Computed values

| compound | case | theory | remark | result |
|---|---|---|---|---|
| hydroxylated (101) face of α-cristobalite SiO₂ with 4.9 OH nm⁻² present as single silanols | band of the rock of CH3 bonded to Si (the highest in wavenumber of 3 such; 3 modes per cell) at the reacting site before the step O-SiMe3* + WF6 → O-WF5* + SiMe3F (earlier: SiMe3(NMe2) binds at O-H and loses NMe2 as HNMe2), cell covering 1.6 square nanometres | r2SCAN+rVV10 | not checked against measurements | integrated IR absorption intensity per cell, polarised along the surface normal 17 km/mol |
| a-InGaZnO₄ surface at a coverage of 6.9 OH/nm² | band of the bend of OH bonded to Ga and In (the higher in wavenumber of 2 such; one mode per cell) at the reacting site after the step O-GaMe2* + H2O → O-GaMe(OH)* + CH4 (earlier: GaMe3 binds at O-H and loses Me as CH4), cell covering 1.2 square nanometres | GGA-PBEsol | not checked against measurements; one small patch, and a learned potential made the glass; the product may have lower forms; rough, from few k-points | total in-plane IR intensity per cell (both components added) 150 km/mol |
| clean Mo(110) | band of the wag of CH2 bonded to three Mo (one mode per cell) at the reacting site after the step Me* → CH2* + H* (earlier: Me is adsorbed alone), cell covering 1.1 square nanometres | r2SCAN+rVV10 | not checked against measurements; the product may have lower forms | integrated IR absorption intensity per cell, polarised along the surface normal 0.0 km/mol |
| β-Si3N4(0001) with 6.0 NH2 and 6.0 NH per nm² | band of the Si-N stretch of NH bonded to Hf and Si (mixed with the twist of NH2 bonded to Hf and Si; one mode per cell) at the reacting site after the step N-H* + N-Hf(NH2)3* → (N)2Hf(NH2)2* + NH3 (earlier: HfCl4 binds at N-H and loses Cl as HCl, then NH3 replaces the grafted group's Cl with NH2, releasing HCl (three times)), 1.5 nm² cell | r2SCAN+rVV10 | not checked against measurements; the product may have lower forms | integrated IR absorption intensity per cell, polarised along the surface normal 120 km/mol |
| H-terminated Si(110) (apart from the reaction site) | band of the bend of GeH bonded to Ge and two Si (mixed with the wag of AsH2 bonded to Ge; 2 modes per cell) at the reacting site after the step AsH3(g) → AsH2* + H* (at two bonded surface atoms (bare Ge and bare Ge)), cell covering 1.3 square nanometres | r2SCAN+rVV10 | not checked against measurements; the product may have lower forms | integrated IR absorption intensity per cell, polarised along the surface normal 4.8 km/mol |
| a-HfO₂ surface at a coverage of 6.7 OH/nm² | band of the O-H stretch of OH bonded to Hf and Mo (one mode per cell) at the reacting site after the step O-H* + MoO2Cl2 → O-MoO2Cl* + HCl, cell covering 1.2 square nanometres | r2SCAN+rVV10 | not checked against measurements; one small patch, and a learned potential made the glass; the product may have lower forms | integrated IR absorption intensity per cell, polarised along the surface normal 4.8 km/mol |